DFT results

[r²SCAN molecular dynamics] bare (0001) surface of β-Si₃N₄ in a reconstructed form, one impact of a neutral 25 eV Ar atom, incidence angle 0° from the normal, aimed 0.1 Å from the highest Si, line passing an Si (0.6 Å below the top) at 0.10 Å and an N (at the top) at 1.66 Å, 0 K, depths below the host's topmost atom, negative if above (remark: one trajectory, not a mean): slab kinetic energy at 1.2 fs = 0.00 eV, slab kinetic energy at 7.1 fs = 0.00 eV, slab kinetic energy at 13 fs = 0.01 eV, slab kinetic energy at 19.2 fs = 0.22 eV, slab kinetic energy at 25.2 fs = 4.22 eV, slab kinetic energy at 31.8 fs = 12.33 eV
[r²SCAN molecular dynamics] W(110) without adsorbates, one impact of a neutral 5 eV Cl atom, incident at 90° to the surface plane, undeflected path 0.87 and 0.84 Å from W atoms at the top and 2.1 Å below it, respectively, target temperature 0 K, depth increasing inward from the highest host atom (remark: the total energy wasn't well conserved; one trajectory, not a mean): slab kinetic energy at 57.5 fs = 2.16 eV, slab kinetic energy at 68.4 fs = 1.54 eV, slab kinetic energy at 193.3 fs = 2.11 eV, slab kinetic energy at 318.4 fs = 1.63 eV, slab kinetic energy at 466.5 fs = 1.38 eV, slab kinetic energy at 699.8 fs = 1.35 eV
[r²SCAN molecular dynamics] Cl-exchanged α-quartz SiO₂(0001) (9.7 geminal silanols per nm², 6.3 OH→Cl exchanges per nm²), one impact of a neutral 25 eV Ar atom, normal impact, in-plane distance from the aim point 1.52 Å for Cl (height 0.7 Å) and 1.33 Å for O (depth 2.2 Å), sample at 0 K, depths referenced to the topmost host atom, negative outward (remark: one trajectory, not a mean): slab kinetic energy at 1.2 fs = 0.00 eV, slab kinetic energy at 7.1 fs = 0.00 eV, slab kinetic energy at 13 fs = 0.01 eV, slab kinetic energy at 19 fs = 0.15 eV, slab kinetic energy at 25.2 fs = 1.42 eV, slab kinetic energy at 32.1 fs = 3.66 eV
[r²SCAN molecular dynamics] monoclinic HfO₂(1̄11) after fluorination to a coverage of 18.3 F/nm², one impact of a neutral 50 eV Kr atom, impinging along the normal, aimed 0.1 Å from the highest Hf, with the line 0.54 Å from an F atom 1.8 Å over the top and 0.10 Å from an Hf atom in the top level, surface at 0 K, depths below the host's highest atom (above it negative) (remark: one trajectory, not a mean): slab kinetic energy at 226.6 fs = 12.10 eV, slab kinetic energy at 433.5 fs = 10.29 eV
[r²SCAN molecular dynamics] bare TiN(100), one impact of a neutral 5 eV F atom, incident along the normal, on a line that passes 1.08 Å from N at the top and 1.12 Å from Ti 0.2 Å below the top, slab at 0 K, depths below the host's highest atom, negative above it (remark: the total energy wasn't well conserved; one trajectory, not a mean): slab kinetic energy at 1 fs = 0.00 eV, slab kinetic energy at 7.9 fs = 0.11 eV, slab kinetic energy at 14.7 fs = 0.51 eV, slab kinetic energy at 23.2 fs = 2.07 eV, slab kinetic energy at 26.2 fs = 3.35 eV, slab kinetic energy at 39 fs = 2.90 eV
[r²SCAN molecular dynamics] Si(100)-2×1 fully covered by H-Si-Si-H dimers, one impact of a neutral 50 eV Ar atom, perpendicular incidence, path 0.35 Å from H lying 1.4 Å above the top and 0.28 Å from Si lying at the top itself, slab temperature 0 K, depths referenced to the highest host atom, positive downward (remark: one trajectory, not a mean): slab kinetic energy at 352.8 fs = 10.65 eV, slab kinetic energy at 436.4 fs = 6.29 eV
[r²SCAN molecular dynamics] clean amorphous Al₂O₃ surface, one impact of a neutral 25 eV Ar atom, normally incident, aimed 0.79 Å from O at depth 0.6 Å and 0.88 Å from Al at depth 1.2 Å, substrate temperature 0 K, depths relative to the highest substrate atom, negative above it (remark: one trajectory, not a mean; a learned potential made the glass): slab kinetic energy at 56.5 fs = 10.36 eV, slab kinetic energy at 78 fs = 11.27 eV, slab kinetic energy at 99.2 fs = 9.96 eV, slab kinetic energy at 122.4 fs = 9.10 eV, slab kinetic energy at 143.9 fs = 10.31 eV, slab kinetic energy at 167 fs = 8.97 eV